First-principles data

LDA + Landauer transport predicts that Ni at the Σ5 (310)[001] symmetric tilt grain boundary in fcc Rh (substituted for Rh, areal solute concentration 4.38 atoms/nm²) (remark: the same calculation in r2SCAN missed its lab check on pure metals' clean boundaries; the functionals differ widely on the added resistance; what a magnetic solute adds depends strongly on the functional; the functionals differ on the solute's moment; may not be converged; its magnetic state is unsure) has a specific resistance added to the clean boundary's of -0.040 fΩ m², a specific resistance of 0.502 fΩ m², a mean electron reflection probability of 54.2 % and a Landauer conductance per area of 1.079 ×10¹⁵ S/m².
HSE06 on r2SCAN geometries gives Ia-3 In₂O₃ containing 1.9×10²¹ Zr atoms/cm³ in place of 6.25% of the In atoms (neutral dopant in a periodic supercell, site coordinated by 6 O, undoped r2SCAN lattice parameters, site symmetry 2, without SOC) (remark: not checked against measurements; another form is close in energy, and other methods may prefer it) a band velocity relative to the undoped band's (corrected for the array's band folding, at the Fermi surface) of 0.99, a spectral weight kept by the unfolded band (at the Fermi surface) of 94 %, a share of the band on Zr (at the Fermi surface) of 2.0 % and a share of the band on the replaced atom before doping (at the Fermi surface) of 3.2 %.